formula; method; a-axis length [angstrom]; observed
bcc niobium; DFT (PBE); 3.310; a = 3.301 Å (bcc, 298 K)